Calculated properties

* SrCaPt2Ga (Imm2), -0.5% biaxial strain in the (010) plane: DFT (LDA) mean density of states in a window of roughly ±0.2 eV centred on EF 0.401 states/eV per atom
* titanium boride (Ti2B) (R-3m, rhombohedral): DFT (r2SCAN) theoretical Eg 0.0 eV
* Cd3Be2Se2Te3 (R3m): DFT-PBEsol bulk modulus K 50 GPa
* Rb2NbSeI2Br3 (Fmm2, orthorhombic): HISS (remark: without LO-TO splitting) top zone-centre optical mode 369 1/cm